Task: estimate the r²SCAN shifted to the HSE06 gap result for Mg4P6N12Se (I-43m).
Answer: n(0) 1.92, high-frequency dielectric constant 3.67, n(589 nm) 1.95, νd 45, absorption threshold for vertical transitions at α = 1 μm⁻¹ 6.49 eV and computed absorption onset energy minus bandgap 0.19 eV

Task: estimate the r²SCAN+U shifted to the HSE06 gap result for PbCuCoF6 (C2/c).
Answer: n(0) 1.61, high-frequency dielectric constant 2.59, n(589 nm) 1.63, optical birefringence (λ → ∞) 0.038, birefringence Δn at 589 nm 0.043 and νd 34

Q: What does r²SCAN shifted to the HSE06 gap give for KNaHfF6 (P-31c)?
A: The n(0) is 1.38, the high-frequency dielectric constant is 1.92, the n(589 nm) is 1.39, the optical birefringence (λ → ∞) is 0.012, the birefringence Δn at 589 nm is 0.012 and the νd is 92.

Task: estimate the r²SCAN+rVV10 shifted to the HSE06 gap result for Rb2ThCl8 (C2/m).
Answer: n(0) 1.69, high-frequency dielectric constant 2.86, n(589 nm) 1.73, optical birefringence (λ → ∞) 0.248, birefringence Δn at 589 nm 0.288 and νd 28

Task: estimate the r²SCAN shifted to the HSE06 gap result for Ba2HfF8 (Cm).
Answer: n(0) 1.55, high-frequency dielectric constant 2.39, n(589 nm) 1.56, optical birefringence (λ → ∞) 0.003, birefringence Δn at 589 nm 0.004 and νd 95

Q: What does r²SCAN shifted to the HSE06 gap give for BaGeO3 (P-62m)?
A: The n(0) is 1.72, the high-frequency dielectric constant is 2.95, the n(589 nm) is 1.74, the optical birefringence (λ → ∞) is 0.062, the birefringence Δn at 589 nm is 0.066 and the νd is 45.
As measured, BaGeO3 (hexagonal) has a refractive index of 1.726 (at 589 nm, greatest principal value).

Q: What does r²SCAN+U shifted to the HSE06 gap give for Ba2CeFe2O6 (R-3m)?
A: The n(0) is 2.08, the high-frequency dielectric constant is 4.32, the n(589 nm) is 2.19, the optical birefringence (λ → ∞) is 0.121, the birefringence Δn at 589 nm is 0.165 and the absorption threshold for vertical transitions at α = 1 μm⁻¹ is 2.89 eV.

Q: What does r²SCAN shifted to the HSE06 gap give for CsRbZnSn (P21/m)?
A: The n(0) is 3.02, the high-frequency dielectric constant is 9.13, the n(589 nm) is 3.84, the optical birefringence (λ → ∞) is 0.631, the birefringence Δn at 589 nm is 1.250 and the absorption threshold for vertical transitions at α = 1 μm⁻¹ is 0.92 eV.

Task: estimate the r²SCAN+rVV10 shifted to the HSE06 gap result for Ba8Sb5I (I-4).
Answer: n(0) 2.95, high-frequency dielectric constant 8.72, n(589 nm) 4.29, optical birefringence (λ → ∞) 0.063, birefringence Δn at 589 nm 0.054 and absorption threshold for vertical transitions at α = 1 μm⁻¹ 1.55 eV

Task: estimate the r²SCAN+rVV10 shifted to the HSE06 gap result for Tl3TiCl7 (Cm).
Answer: n(0) 2.15, high-frequency dielectric constant 4.62, n(589 nm) 2.38, optical birefringence (λ → ∞) 0.153, birefringence Δn at 589 nm 0.351 and absorption threshold for vertical transitions at α = 1 μm⁻¹ 2.53 eV

Q: What does r²SCAN+rVV10 shifted to the HSE06 gap give for K3Y3USe8 (R-3m)?
A: The n(0) is 2.15, the high-frequency dielectric constant is 4.63, the n(589 nm) is 2.25, the optical birefringence (λ → ∞) is 0.152, the birefringence Δn at 589 nm is 0.200 and the absorption threshold for vertical transitions at α = 1 μm⁻¹ is 2.65 eV.

Q: What does r²SCAN shifted to the HSE06 gap give for scheelite-type SrZnF4?
A: The n(0) is 1.46, the high-frequency dielectric constant is 2.13, the n(589 nm) is 1.47, the optical birefringence (λ → ∞) is 0.004, the birefringence Δn at 589 nm is 0.004 and the νd is 97.
Experiment gives it a refractive index of 1.455 (at 589 nm, mean index of uniaxial crystal).

Task: estimate the r²SCAN+U shifted to the HSE06 gap result for CaCrO2Br (C2/m).
Answer: n(0) 1.93, high-frequency dielectric constant 3.72, n(589 nm) 1.97, optical birefringence (λ → ∞) 0.047, birefringence Δn at 589 nm 0.051 and νd 29

Q: What does r²SCAN shifted to the HSE06 gap give for HgSnF6 (R-3)?
A: The n(0) is 1.54, the high-frequency dielectric constant is 2.37, the n(589 nm) is 1.55, the optical birefringence (λ → ∞) is 0.011, the birefringence Δn at 589 nm is 0.012 and the νd is 51.

Q: What does r²SCAN+rVV10 shifted to the HSE06 gap give for K3H2At3 (P-1)?
A: The n(0) is 1.76, the high-frequency dielectric constant is 3.10, the n(589 nm) is 1.81, the optical birefringence (λ → ∞) is 0.033, the birefringence Δn at 589 nm is 0.036 and the νd is 20.

Task: estimate the r²SCAN shifted to the HSE06 gap result for Rb2LiGaF6 (R-3m).
Answer: n(0) 1.46, high-frequency dielectric constant 2.12, n(589 nm) 1.46, optical birefringence (λ → ∞) 0.001, birefringence Δn at 589 nm 0.001 and νd 110

Task: estimate the r²SCAN+rVV10 shifted to the HSE06 gap result for CsTlPbS2 (C2/m).
Answer: n(0) 2.55, high-frequency dielectric constant 6.53, n(589 nm) 2.91, optical birefringence (λ → ∞) 0.269, birefringence Δn at 589 nm 0.576 and absorption threshold for vertical transitions at α = 1 μm⁻¹ 2.46 eV

Task: estimate the r²SCAN shifted to the HSE06 gap result for Li2BeCl4 (Pnma).
Answer: n(0) 1.69, high-frequency dielectric constant 2.86, n(589 nm) 1.71, optical birefringence (λ → ∞) 0.009, birefringence Δn at 589 nm 0.009 and νd 54

Task: estimate the r²SCAN shifted to the HSE06 gap + SOC result for RbSnBr2Cl (I4/mcm).
Answer: n(0) 2.25, high-frequency dielectric constant 5.05, n(589 nm) 2.51, optical birefringence (λ → ∞) 0.085, birefringence Δn at 589 nm 0.168 and absorption threshold for vertical transitions at α = 1 μm⁻¹ 1.23 eV

Task: estimate the r²SCAN shifted to the HSE06 gap result for RbP2IO8 (C2/m).
Answer: n(0) 1.89, high-frequency dielectric constant 3.57, n(589 nm) 1.97, optical birefringence (λ → ∞) 0.102, birefringence Δn at 589 nm 0.128 and νd 15

Q: What does r²SCAN+rVV10 shifted to the HSE06 gap give for C12H6Br4O4S (C2/c)?
A: The n(0) is 1.87, the high-frequency dielectric constant is 3.51, the n(589 nm) is 1.93, the optical birefringence (λ → ∞) is 0.227, the birefringence Δn at 589 nm is 0.249 and the νd is 20.

Task: estimate the r²SCAN+rVV10 shifted to the HSE06 gap result for Rb3LaCe2Se6 (C2/m).
Answer: n(0) 2.05, high-frequency dielectric constant 4.19, n(589 nm) 2.11, optical birefringence (λ → ∞) 0.093, birefringence Δn at 589 nm 0.109 and νd 24

Task: estimate the r²SCAN+U shifted to the HSE06 gap result for strontium cobalt tungstate (Sr2CoWO6) (P-1).
Answer: n(0) 2.15, high-frequency dielectric constant 4.63, n(589 nm) 2.23, optical birefringence (λ → ∞) 0.012, birefringence Δn at 589 nm 0.013 and νd 19

Task: estimate the r²SCAN shifted to the HSE06 gap result for SmPS (Pnma).
Answer: n(0) 3.14, high-frequency dielectric constant 9.85, n(589 nm) 3.47, optical birefringence (λ → ∞) 0.220, birefringence Δn at 589 nm 0.539 and absorption threshold for vertical transitions at α = 1 μm⁻¹ 1.48 eV

Task: estimate the r²SCAN+rVV10 shifted to the HSE06 gap result for ZnInAlTe2Se2 (C2).
Answer: n(0) 2.70, high-frequency dielectric constant 7.31, n(589 nm) 3.08, optical birefringence (λ → ∞) 0.163, birefringence Δn at 589 nm 0.408 and absorption threshold for vertical transitions at α = 1 μm⁻¹ 2.12 eV

Task: estimate the r²SCAN+rVV10 shifted to the HSE06 gap result for Sr8P5Br (I-4).
Answer: n(0) 2.63, high-frequency dielectric constant 6.92, n(589 nm) 3.07, optical birefringence (λ → ∞) 0.042, birefringence Δn at 589 nm 0.112 and absorption threshold for vertical transitions at α = 1 μm⁻¹ 2.32 eV

Task: estimate the r²SCAN shifted to the HSE06 gap result for SrCdGa4O8 (Imm2).
Answer: n(0) 1.82, high-frequency dielectric constant 3.31, n(589 nm) 1.85, optical birefringence (λ → ∞) 0.032, birefringence Δn at 589 nm 0.032 and νd 33

Q: What does r²SCAN shifted to the HSE06 gap give for K4BaSi3O9 (Ama2)?
A: The n(0) is 1.59, the high-frequency dielectric constant is 2.54, the n(589 nm) is 1.61, the optical birefringence (λ → ∞) is 0.006, the birefringence Δn at 589 nm is 0.006 and the νd is 65.

Task: estimate the r²SCAN+rVV10 shifted to the HSE06 gap result for BiMnSe2Cl (C2/m).
Answer: n(0) 2.97, high-frequency dielectric constant 8.80, n(589 nm) 3.46, optical birefringence (λ → ∞) 0.412, birefringence Δn at 589 nm 0.690 and absorption threshold for vertical transitions at α = 1 μm⁻¹ 2.23 eV

Task: estimate the r²SCAN+rVV10 shifted to the HSE06 gap result for Rb2MgGeTe4 (I-42m).
Answer: n(0) 2.48, high-frequency dielectric constant 6.14, n(589 nm) 2.83, optical birefringence (λ → ∞) 0.203, birefringence Δn at 589 nm 0.278 and absorption threshold for vertical transitions at α = 1 μm⁻¹ 2.25 eV

Q: What does r²SCAN shifted to the HSE06 gap give for Sr2ZnInO5 (Cmc21)?
A: The n(0) is 2.17, the high-frequency dielectric constant is 4.72, the n(589 nm) is 2.46, the optical birefringence (λ → ∞) is 0.456, the birefringence Δn at 589 nm is 0.791 and the absorption threshold for vertical transitions at α = 1 μm⁻¹ is 1.70 eV.

Task: estimate the r²SCAN+rVV10 shifted to the HSE06 gap result for SbHCl6 (P-1).
Answer: n(0) 1.87, high-frequency dielectric constant 3.51, n(589 nm) 1.93, optical birefringence (λ → ∞) 0.139, birefringence Δn at 589 nm 0.158 and νd 19